Computed values

RPBE on rescaled rev-vdW-DF2 geometries gives N out-diffusion at the stepped Rh(211) surface (most weakly bound atom of a 5.6 atoms/nm² N adlayer (4 per cell), the rest remaining adsorbed, from its most stable site at a depth of 2.15–4.3 Å to its most stable subsurface site within 2.15 Å of the surface) (remark: not checked against measurements; not the effective barrier, as the route passes a lower minimum that would trap the atom) an energy of the saddle point relative to the starting site (without zero-point energy) of 1.02 eV. DD-PBE0 on HSE06 geometries predicts that calcium substituting for silicon in 4H-SiC (4H, q = 0, S = 1, Si(k) site, approx. Cs point group) (remark: such values missed their lab check; not corrected for spin contamination; D's sign means little) has a zero-field splitting D (spin-spin part only) of -1588 MHz and a size of the zero-field splitting E (spin-spin part only) of 487 MHz. DD-PBE0 on HSE06 geometries predicts that sulfur substituting for oxygen paired with germanium substituting for silicon in alpha-quartz SiO2 (P3221, no. 154) (charge +1, spin 1/2, about C1 symmetry, nucleus: S with 1 Si at 2.18 Å and 1 Ge at 2.25 Å, part of the defect and with the most spin) has a quadrupole coupling eQVzz/h of ³³S of -32.8 MHz and a net spin on the atom (in its Voronoi cell) of 0.872 electrons. LAK on r2SCAN geometries predicts that an In atom (bonded to 5 O; 3.17 Å from the defect) at interstitial H (charge -1; as H on metal; nearest metals In at 1.8 Å, Zn at 2.2 Å, In at 2.8 Å, In at 3.2 Å and In at 3.2 Å) in amorphous In-Ga-Zn oxide (In:Ga:Zn = 10:1:1) (remark: such values missed their lab check, which had only other elements; a learned potential made the glass; usually not the lowest form at this charge; includes a lasting rearrangement of the glass) has a quadrupole coupling C_Q of ¹¹⁵In of 239 MHz. binary-encounter-Bethe (BEB) theory on G0W0 levels//ωB97X-D3(BJ) predicts that gaseous HCHO (name: formaldehyde) (remark: not checked against measurements) has a total electron-impact ionization cross section at 12 eV of 0.0701 Å², a total electron-impact ionization cross section at 15 eV of 0.306 Å², a total electron-impact ionization cross section at 20 eV of 0.998 Å², a total electron-impact ionization cross section at 30 eV of 2.31 Å², a total electron-impact ionization cross section at 50 eV of 3.57 Å² and a total electron-impact ionization cross section at 70 eV of 3.98 Å². RPBE//rev-vdW-DF2 gives Si3H8* → SiH3SiH2* + SiH3* on CO-precovered (8.6 nm⁻²) Ni/Si-terminated NiSi(111) (A = 1.16 nm²) (remark: the surface itself rearranges; the barrier may be too high, as the path starts above the reactants' lowest state; the layer rearranges into a higher form than its reference, and a lower one may exist; the reactant is unbound in this method, so this means little) an activation barrier from the adsorbed reactant of 4.29 eV. r2SCAN+rVV10 predicts that initially bare rutile TiO2(110), after adsorbing 7.8 HBr per nm² (1.15 nm² cell) (remark: a rebuilt layer, which a real surface needn't reach; from a provisional projection; sensitive to the slab's thickness) has a mean ICOHP of the intact back bonds to Ti after the modification (surface O bonded to 1 H of the added atoms) of -4.17 eV. r2SCAN-D4/SMD//B3LYP-D4 gives the breaking of the Ge-O bond in a cluster model of GeO2, Ge(OGeH3)(OH)2-OGeH3, on reaction with OH⁻ in the aqueous phase (extra explicit waters: 3, etchant: 1 M, mechanism: associative) (remark: this method missed its lab check) a Gibbs energy of the reactant complex relative to the separated reactants (25 °C) of -12.0 kJ/mol, a Gibbs energy of the first transition state relative to the separated reactants (Ge-O forms and H transfer, 25 °C) of 20.3 kJ/mol, a Gibbs energy of the intermediate relative to the separated reactants (adduct, 25 °C) of -14.9 kJ/mol, a Gibbs energy of the second transition state relative to the separated reactants (Ge-O breaks, 25 °C) of 17.4 kJ/mol and a Gibbs energy of the product complex relative to the separated reactants (25 °C) of -6.0 kJ/mol. r2SCAN predicts that Ni at the Σ13 (431)[-111] symmetric tilt grain boundary in bcc Mo (preferred segregation site, areal solute density 1/1.01 nm⁻²) has a shortest Ni-Mo distance from the solute of 2.43 Å, a Bader charge of the Ni solute of -0.69 e and a Voronoi volume of the Ni solute of 14.8 Å³. r2SCAN+rVV10 gives Mn in place of Ti paired with a vacancy of O at the 180° domain wall on (100) in tetragonal BaTiO3 (with a and b clamped to SrTiO3, charge 0, defect at (0.5, 0.5, 0.5) and (0.5, 0.5, 0) of the non-polar parent's cell, one defect per 65 Å² of wall) (remark: one structure has almost no gap) a shortest bond of Mn (at its best place at the wall) of 2.03 Å, a Bader charge of Mn (at its best place at the wall) of 1.48 e, a magnetic moment of Mn (at its best place at the wall) of 4.23 μB, a shortest bond of Mn (in its preferred domain) of 2.02 Å, a Bader charge of Mn (in its preferred domain) of 1.48 e and a magnetic moment of Mn (in its preferred domain) of 4.22 μB. ωB97M-V//ωB97X-D3(BJ) predicts that the gas-phase dissociation PdCpH⁺ (rearranged) → PdH⁺ + Cp (remark: not checked against measurements) has a dissociation energy at 0 K of 4.13 eV. HSE06-D3(BJ)//r2SCAN+rVV10 gives the etch step HBr(g) → Br (on 1 Y) + H (on 1 O) (HBr splitting its H-Br bond, starting over Y and O) on hydroxylated bixbyite Y2O3(111), with 3.1 bridging OH per nm² (cell area 1.94 nm²) (remark: not checked against measurements) a reaction energy (from the separated reactants to the product) of -2.57 eV. HSE06 on r2SCAN geometries predicts that a Ga atom (bonded to 4 O; 3.61 Å from the defect) at an O vacancy holding one H (charge -1; as H on metal; the missing O was bonded to 3 Ga; nearest metals Ga at 1.9 Å, Ga at 2.1 Å, Ga at 2.4 Å, Ga at 2.7 Å and Ga at 3.4 Å) in amorphous In-Ga-O with In:Ga = 1:2 (remark: such values missed their lab check; a learned potential made the glass; it may ionize in a larger cell; metals trap two of the electrons, and in HSE06 such forms are almost never as stable as charge +1; the sign means little, as η is near 1) has a quadrupole coupling C_Q of ⁷¹Ga of -29.5 MHz. ωB97M-V/C-PCM//B3LYP-D4 gives the aqueous cleavage of the Si-P bond of SiH2(OH)-PH2 (a cluster model of phosphorus-doped silicon) by water (helped by NH3) (extra explicit waters: 3, etchant: 1 M, mechanism: associative) (remark: this method missed its lab check) a Gibbs energy of the reactant complex relative to the separated reactants (25 °C) of 21.0 kJ/mol, a Gibbs energy of the first transition state relative to the separated reactants (Si-O forms and H transfer, 25 °C) of 51.5 kJ/mol, a Gibbs energy of the first intermediate relative to the separated reactants (adduct, 25 °C) of 36.6 kJ/mol, a Gibbs energy of the second transition state relative to the separated reactants (Si-P breaks, 25 °C) of 39.6 kJ/mol, a Gibbs energy of the second intermediate relative to the separated reactants (with the bond broken and a new group on the center, 25 °C) of 10.3 kJ/mol and a Gibbs energy of the third transition state relative to the separated reactants (H transfer, 25 °C) of 21.4 kJ/mol. CCSD(T)//ωB97X-D3(BJ) gives the reaction of SnH3(CH3) with H2 to form SnH4 and CH4 in the gas phase (remark: the same calculation in ωB97M-V missed its lab check on activation energies; its basis overbinds saddles with such heavy atoms, so the barrier is probably too low) an activation enthalpy at 298 K (from separated reactants, singlet path) of 295.1 kJ/mol. rev-vdW-DF2 predicts that an ordered monolayer of the carboxylic acid C13H26O2 (R-COOH → RCOO* + ½ H2, R = dodecyl) on bare (100)-oriented ZrN surface (surface density 3.82 molecules per nm², 2 in each cell) (remark: this kind of calculation missed its lab check) has a monolayer thickness (from the uncoated surface's top atom to the molecules', not counting H) of 13.3 Å. DD-r2SCAN predicts that zinc substituting for aluminum paired with magnesium substituting for aluminum in α-Al2O3 (most favourable atomic arrangement for each defect charge) (remark: not checked against measurements) has a relaxation volume (charge -1, Fermi level at the valence band top) of 9.7 Å³ and a relaxation volume (charge -1, Fermi level at the conduction band bottom) of 1.6 Å³. r2SCAN with semicore states predicts that an O atom (bonded to 4 In at 2.06 to 2.43 Å) in amorphous In-Ga-O with In:Ga = 2:1 (quenched structure 4, no defects) (remark: such values missed their lab check; a learned potential made the glass) has a quadrupole coupling C_Q of ¹⁷O of -4.22 MHz. RPBE gives an ordered substitutional alloy with Bi occupying 1/8 of the N sites in AlN (P63mc, no. 186) (WZ structure, P3m1 Al8N7Bi cell, charge state q = 0, tension ∥ [0001], other σ_ij = 0) (remark: not checked against measurements; earlier instabilities weren't tested) a change in the ideal tensile strength from the pure host's of -52.1 %. r2SCAN+rVV10 gives a 6-layer stack of BN in Ab Ca Ab Ca Ab Bc stacking (sites labeled bottom to top, uppercase for anions and lowercase for cations) (remark: not checked against measurements) a share of the conduction band minimum on layer 5 from the bottom of 37 % and a share of the conduction band minimum on layer 6 from the bottom of 30 %. HSE06 predicts that a single W adatom on a free-standing WSe2 (2H) monolayer at 2% biaxial compression (remark: the same atoms are lower as another defect; not checked against measurements) has a formation energy when neutral (from bcc W) of 7.11 eV, a formation energy when neutral (W-rich) of 7.11 eV and a formation energy when neutral (Se-rich) of 9.02 eV. PBEsol gives the band of the Ta-O stretch of O bonded to Hf and Ta (one mode per cell) at the reacting site after the step O-H* + TaCl5 → O-TaCl4* + HCl on hydroxylated monoclinic HfO2(-111) with terminal and bridging OH densities of 2.3 and 2.3 nm⁻² respectively (simulation cell of 1.3 nm²) (remark: not checked against measurements; the product may have lower forms) an infrared intensity (per cell, field normal to the surface) of 61 km/mol. PBEsol ΔSCF on HSE06 geometries predicts that a Si atom (bonded to 3 O at 1.61 to 1.66 Å and 1 Si at 2.41 Å; 1.3 Å from the defect's centre; 3.6 Å into the amorphous SiO2 from the interface at the Si face (0001) of 4H-SiC) at an O vacancy (charge +2; 2.7 Å into the amorphous SiO2 from the interface at the Si face (0001) of 4H-SiC) in a stack of SiO2/4H-SiC (polar faces) (remark: atoms' shifts narrowly missed their lab check; one small model of the interface; the frozen core made Si's shifts 12% too large in test molecules; includes this model's interface dipole) has a final-state (screening) part of the Si 2p shift (relative to the mean line inside the 4H-SiC without the defect) of 1.09 eV. r2SCAN molecular dynamics predicts that one impact of a neutral 50 eV Ar atom on β-Si3N4(0001) surface with 6.0 OH/nm² and 6.0 NH/nm² (θ = 0°, aim point 0.1 Å from the topmost Si atom, impact parameters 0.96 Å to O at 1.2 Å above the top and 1.84 Å to H at 1.1 Å above the top, T = 0 K, depth positive below the host's topmost atom and negative above) (remark: one trajectory, not a mean) has a distance from the projectile to its nearest atom (at 0.8 fs) of 3.31 Å, a distance from the projectile to its nearest atom (at 5 fs) of 2.70 Å, a distance from the projectile to its nearest atom (at 9.2 fs) of 2.12 Å, a distance from the projectile to its nearest atom (at 13.4 fs) of 1.67 Å, a distance from the projectile to its nearest atom (at 18.9 fs) of 1.67 Å and a distance from the projectile to its nearest atom (at 25.7 fs) of 1.51 Å.